{"compound": "CuPt(001) surface", "space_group": "I41/amd", "system": "20.9 Å film", "method": "TM", "remark": "doubtful: it includes the strain energy of another functional's geometry", "specific surface energy [J m⁻²]": 2.34}
{"compound": "BaH2At", "space_group": "Cm", "system": "Br substituting for At (22-fold site), 1 in 8", "method": "DFT (PBEsol)", "substitution energy [eV]": -0.79}
{"compound": "Fe3Cr3GeAs2", "space_group": "P31m", "system": "Mn on the Fe site (Mn_Fe), 1 in 9", "method": "PET-OMat-S (machine-learned potential)", "substitution energy [eV]": 0.06}
{"compound": "zinc-blende CdS", "space_group": "F-43m", "system": "Fe substituting for Cd, 1 in 16", "method": "HSE06 hybrid DFT", "calculated energy gap between occupied and unoccupied states [eV]": 1.108, "net spin magnetic moment per cell [μ_B]": 4, "maximum local spin moment [μ_B]": 3.551}
{"compound": "ordered Ga0.625Al0.375P0.375As0.625", "space_group": "P3m1", "system": "neutral Ga self-interstitial (Ga_i), 48-atom cell", "method": "DFT-LDA", "remark": "doubtful", "net spin magnetic moment per cell [μ_B]": 0.000, "maximum local spin moment [μ_B]": 0.000}
{"compound": "ZrHf2ScN4", "space_group": "P2/m", "system": "S on the N site (S_N) (next to 3 Hf, 1 Sc and 2 Zr), 1 in 16", "method": "DFT (PBEsol)", "substitution energy [eV]": 2.54}
{"compound": "Ti3NbC2N2", "space_group": "Pm", "system": "neutral Nb-on-Ti antisite (site 2 of 4), 32-atom cell", "method": "HSE06 hybrid DFT", "mean density of states in a window of roughly ±0.4 eV centred on E_F [states/eV per atom]": 0.285}
{"compound": "Al2In5Sb7", "space_group": "Cm", "system": "Hg on the Al site (Hg_Al) (site 1 of 2), 1 in 6", "method": "DFT-LDA", "remark": "doubtful: it includes the strain energy of another functional's geometry", "substitution energy [eV]": 0.71}
{"compound": "RaSnF6", "space_group": "R-3", "method": "PET-MAD-S 1.6+D3(BJ) (machine-learned potential)", "volume per atom [Å^3/atom]": 15.2}
{"compound": "Y3LaTe4", "space_group": "Cmmm", "system": "neutral interstitial N atom (N_i), 48-atom cell", "method": "DFT (PBEsol)", "mean density of states in a window of roughly ±0.4 eV centred on E_F [states/eV per atom]": 0.577}
{"compound": "Ga2Ag3(0001) surface", "space_group": "R-3", "system": "10.7 Å film", "method": "r²SCAN+SOC", "remark": "doubtful: it includes the strain energy of another functional's geometry", "specific surface energy [J m⁻²]": 0.59}
{"compound": "ordered Mg0.4Cd0.6S", "space_group": "R-3m", "system": "In on the Cd site (In_Cd) (site 2 of 2), 1 in 9", "method": "SG4", "substitution energy [eV]": 0.24}
{"compound": "Si6C5Ge", "space_group": "Pm", "system": "B on the C site (B_C) (site 3 of 5), 1 in 10", "method": "HSE06 hybrid DFT", "substitution energy [eV]": 0.25}
{"compound": "CsHSe", "space_group": "P-1", "system": "neutral H self-interstitial (H_i), 36-atom cell, from the pure elements", "method": "DFT (PBEsol)", "formation energy E_f [eV]": 1.30}
{"compound": "CuAu3Mg4", "space_group": "R-3m", "system": "Ga on the Au site (Ga_Au) (14-fold site), 1 in 12", "method": "DFT (PBEsol)", "substitution energy [eV]": 0.92}
{"compound": "Cr4Mo(101) surface", "space_group": "I4/m", "system": "10.6 Å film", "method": "HSE06 hybrid DFT", "remark": "doubtful: it includes the strain energy of another functional's geometry", "specific surface energy [J m⁻²]": 3.77}
{"compound": "ordered Sc0.2In0.8N", "space_group": "Cm", "system": "Al on the In site (Al_In) (site 4 of 4), 1 in 12", "method": "r²SCAN+D3(BJ)", "substitution energy [eV]": -2.73}
{"compound": "HfGe5N8", "space_group": "R-3m", "system": "neutral N vacancy (V_N) (next to 4 Ge), 28-atom cell", "method": "r2SCAN meta-GGA", "mean radial displacement of the defect's first coordination shell (positive outward) [Å]": 0.031, "largest displacement of a host atom [Å]": 0.071}
{"compound": "FeTlBr3(001) surface", "space_group": "Pnma", "system": "7.5 Å film", "method": "r2SCAN meta-GGA", "E_vac − E_VBM [eV]": 4.90}
{"compound": "ordered Mg0.25Cd0.5Zn0.25S", "space_group": "R3m", "system": "neutral Cd vacancy (V_Cd) (site 1 of 2), 32-atom cell, from the pure elements", "method": "SCAN", "remark": "doubtful: it includes the strain energy of another functional's geometry", "formation energy E_f [eV]": 4.45}
{"compound": "AuPtCa2", "space_group": "Fm-3m", "system": "Zr on the Ca site (Zr_Ca), 1 in 16", "method": "MS0", "mean density of states in a window of roughly ±0.4 eV centred on E_F [states/eV per atom]": 0.468}
{"compound": "HfZr3P4", "space_group": "P3m1", "system": "neutral Zr vacancy (site 3 of 3), 32-atom cell", "method": "HSE06 hybrid DFT", "mean density of states in a window of roughly ±0.4 eV centred on E_F [states/eV per atom]": 0.296}
{"compound": "In2TeS", "space_group": "Pmn21", "method": "PET-MAD-S 1.6+D3(BJ) (machine-learned potential)", "heat of formation [eV/atom]": -0.55}
{"compound": "Tl2GeSe3", "space_group": "P-1", "system": "S on the Se site (S_Se) (site 2 of 3), 1 in 18", "lab value": "undoped Tl2GeSe3 (triclinic, P-1): band gap = 1.7 eV", "method": "HSE06 hybrid DFT", "calculated widest band gap in the vicinity of the Fermi level [eV]": 1.927, "calculated energy gap between occupied and unoccupied states [eV]": 1.927}